- RbCs2Cl3 in P-3m1: r2SCAN+D3(BJ) (remark: doubtful: it includes the strain energy of another functional's geometry) enthalpy of mixing ΔH_mix from the Pm-3m end members CsCl and RbCl 9.756 meV atom⁻¹